r2SCAN+rVV10 predicts that one Al atom on free-standing monolayer 1H-MoS2 with O in place of both S atoms of one column (at the transition state for passing through) has a shortest Al-Mo distance of 2.45 Å and a sheet deformation energy of 7.53 eV.